Calculated properties

When interstitial H in a stack of monoclinic HfO2(010) between TiN(001) electrodes (4.2 Å from the electrode's outer plane at interface 1, in the monoclinic HfO2, 9.4×10¹³ per cm²) is calculated with r²SCAN (remark: one site in one model; includes another atom's leaving its site; includes a wider rearrangement of the stack; only one void was searched; not checked against measurements), the defect formation energy at the electrode Fermi level, referenced to H2 molecules is -2.10 eV.